{"formula": "Br6KPbSb", "sg": "P-31c", "xc": "r2SCAN shifted to the HSE06 gap + spin-orbit coupling", "energy at which direct absorption first reaches 1 per micrometre [eV]": 3.13, "calculated offset of the absorption onset above the band gap [eV]": 0.05, "energy at which direct absorption first reaches 10 per micrometre [eV]": 3.39, "coefficient of direct absorption for 589 nm light [per μm]": 0.00, "ideal solar cell efficiency for a 0.5 μm thick absorber with direct absorption only [%]": 3.3}
{"formula": "C12H18N4NiO3", "sg": "P-1", "xc": "r2SCAN+rVV10 shifted to the HSE06 gap", "energy at which direct absorption first reaches 1 per micrometre [eV]": 3.29, "calculated offset of the absorption onset above the band gap [eV]": 0.06, "energy at which direct absorption first reaches 10 per micrometre [eV]": 3.49, "coefficient of direct absorption for 589 nm light [per μm]": 0.00, "ideal solar cell efficiency for a 0.5 μm thick absorber with direct absorption only [%]": 2.3}
{"formula": "AuLi3O3", "sg": "P42/mnm", "xc": "r2SCAN shifted to the HSE06 gap", "energy at which direct absorption first reaches 1 per micrometre [eV]": 3.82, "calculated offset of the absorption onset above the band gap [eV]": 0.22, "energy at which direct absorption first reaches 10 per micrometre [eV]": 3.90, "coefficient of direct absorption for 589 nm light [per μm]": 0.00, "ideal solar cell efficiency for a 0.5 μm thick absorber with direct absorption only [%]": 0.2}
{"formula": "As2O8RbSb", "sg": "R-3", "xc": "r2SCAN shifted to the HSE06 gap", "energy at which direct absorption first reaches 1 per micrometre [eV]": 4.97, "calculated offset of the absorption onset above the band gap [eV]": 0.56, "energy at which direct absorption first reaches 10 per micrometre [eV]": 5.55, "coefficient of direct absorption for 589 nm light [per μm]": 0.00, "ideal solar cell efficiency for a 0.5 μm thick absorber with direct absorption only [%]": 0.0}
{"formula": "CaCl2CsH", "sg": "P4/mmm", "xc": "r2SCAN+rVV10 shifted to the HSE06 gap", "energy at which direct absorption first reaches 1 per micrometre [eV]": 4.92, "calculated offset of the absorption onset above the band gap [eV]": 0.25, "energy at which direct absorption first reaches 10 per micrometre [eV]": 5.15, "coefficient of direct absorption for 589 nm light [per μm]": 0.00, "ideal solar cell efficiency for a 0.5 μm thick absorber with direct absorption only [%]": 0.0}
{"formula": "thortveitite-type Mn2O7P2", "sg": "C2/m", "xc": "r2SCAN+U shifted to the HSE06 gap", "energy at which direct absorption first reaches 1 per micrometre [eV]": 6.15, "calculated offset of the absorption onset above the band gap [eV]": 0.78, "energy at which direct absorption first reaches 10 per micrometre [eV]": 7.31, "coefficient of direct absorption for 589 nm light [per μm]": 0.00, "ideal solar cell efficiency for a 0.5 μm thick absorber with direct absorption only [%]": 0.0}
{"formula": "At2Cs5H3", "sg": "C2/m", "xc": "r2SCAN+rVV10 shifted to the HSE06 gap", "energy at which direct absorption first reaches 1 per micrometre [eV]": 3.81, "calculated offset of the absorption onset above the band gap [eV]": 0.14, "energy at which direct absorption first reaches 10 per micrometre [eV]": 4.31, "coefficient of direct absorption for 589 nm light [per μm]": 0.00, "ideal solar cell efficiency for a 0.5 μm thick absorber with direct absorption only [%]": 0.2}
{"formula": "CaF8Y2", "sg": "P4/mmm", "xc": "r2SCAN shifted to the HSE06 gap", "energy at which direct absorption first reaches 1 per micrometre [eV]": 10.05, "calculated offset of the absorption onset above the band gap [eV]": 0.82, "energy at which direct absorption first reaches 10 per micrometre [eV]": 10.50, "coefficient of direct absorption for 589 nm light [per μm]": 0.00, "ideal solar cell efficiency for a 0.5 μm thick absorber with direct absorption only [%]": 0.0}
{"formula": "KLiPdF6", "sg": "P312", "xc": "r2SCAN shifted to the HSE06 gap", "energy at which direct absorption first reaches 1 per micrometre [eV]": 4.66, "calculated offset of the absorption onset above the band gap [eV]": 0.04, "energy at which direct absorption first reaches 10 per micrometre [eV]": 4.76, "coefficient of direct absorption for 589 nm light [per μm]": 0.00, "ideal solar cell efficiency for a 0.5 μm thick absorber with direct absorption only [%]": 0.0}
{"formula": "C4H4N4O", "sg": "P21/c", "xc": "r2SCAN+rVV10 shifted to the HSE06 gap", "energy at which direct absorption first reaches 1 per micrometre [eV]": 4.84, "calculated offset of the absorption onset above the band gap [eV]": 0.07, "energy at which direct absorption first reaches 10 per micrometre [eV]": 6.08, "coefficient of direct absorption for 589 nm light [per μm]": 0.00, "ideal solar cell efficiency for a 0.5 μm thick absorber with direct absorption only [%]": 0.0}
{"formula": "BaO4SiSr", "sg": "P21/m", "xc": "r2SCAN shifted to the HSE06 gap", "energy at which direct absorption first reaches 1 per micrometre [eV]": 6.62, "calculated offset of the absorption onset above the band gap [eV]": 0.30, "energy at which direct absorption first reaches 10 per micrometre [eV]": 7.25, "coefficient of direct absorption for 589 nm light [per μm]": 0.00, "ideal solar cell efficiency for a 0.5 μm thick absorber with direct absorption only [%]": 0.0}
{"formula": "Ca2O8SrV2", "sg": "R-3m", "xc": "r2SCAN shifted to the HSE06 gap", "energy at which direct absorption first reaches 1 per micrometre [eV]": 5.32, "calculated offset of the absorption onset above the band gap [eV]": 0.25, "energy at which direct absorption first reaches 10 per micrometre [eV]": 5.39, "coefficient of direct absorption for 589 nm light [per μm]": 0.00, "ideal solar cell efficiency for a 0.5 μm thick absorber with direct absorption only [%]": 0.0}